Calculated properties

Compound, Space group, Case, Theory, Remark, Basal-plane ρ_e-ph at 300 K [uOhm cm], 300 K lattice-scattering resistivity along c [uOhm cm], Electron-phonon interaction constant lambda, Electron mean free path at 300 K [nm]
tetragonal Ir₂RhZn, I4̄m2, -, r²SCAN, -, 8.425, 15.03, 0.208, 12.14
tetragonal ZnPtPd₂, P4/mmm, -, r²SCAN, -, 14.37, 12.87, 0.472, 6.617
tetragonal TiZn₂Ge, P4/mmm, on the lattice of HfZn2Ge, r²SCAN, -, 13.85, 17.11, 0.285, 10.07
rhombohedral Sc₃C, R3̄c, on the lattice of Sc3O, PBEsol, doubtful, 133.9, 120.0, 0.530, 1.511